Formula & Case & Theory & Remark & ¹⁷O quadrupole coupling constant (C_Q) [MHz] & Electric field gradient asymmetry parameter \\
\hline
amorphous InGaZnO4 of low density (5.53 g/cm³) & O atom (bonded to 1 Ga and 2 Zn; 2.69 Å from the defect) at interstitial H (charge +1; as a hydroxyl; nearest metals Zn at 2.5 Å, Ga at 2.7 Å, In at 2.8 Å, Zn at 2.9 Å and Zn at 3.0 Å) & r²SCAN & such values missed their lab check; a learned potential made the glass & 5.16 & 0.20 \\